Computed values

crystal	case	method	remark	result
perovskite SrZrO₃ with 1 La and 1 Na both substituting for Sr per 8 formula units	lowest arrangement found, stress-free, space group Pm, pseudocubic axes a ≤ b ≤ c	r2SCAN+rVV10	this method missed its lab check; the cell is polar, so this may be a frozen ferroelectric's response; its force constants are noisier than usual	soft-mode frequency along the a axis 219 cm^-1; soft phonon frequency for polarization along b 140 cm^-1; polar soft-mode frequency ω_SM along c 210 cm^-1; fractional soft-mode contribution to ε_ion along a 0.30; relative contribution of the soft mode to the lattice dielectric constant along b 0.11; fractional soft-mode contribution to ε_ion along c 0.22
reaction Al(N(CH3)2)2(Me-amd)* → Al(N(CH3)2)(Me-amd)* + N(CH3)2* on Al/Cu-terminated θ-CuAl2(101)	Me-amd: N,N'-dimethylacetamidinate	r2SCAN+rVV10//rev-vdW-DF2	the same calculation in rev-vdW-DF2 missed its lab check	transition-state energy relative to the adsorbed reactant 0.62 eV; transition-state energy relative to the gas-phase reactant -1.92 eV